RPBE//rev-vdW-DF2 run on elementary step CH3CH(CH3)OH(ad) → CH3C(CH3)OH(ad) + H(ad) on acac-modified Rh(111) (ligand density 1.9 nm⁻²), 1.57 nm² cell, acac: acetylacetonate (remark: the barrier may be too high, as the path starts above the reactants' lowest state; the clean surface's cell may differ in width) finished: TS energy shift, covered minus clean surface, gas-referenced = 0.50 eV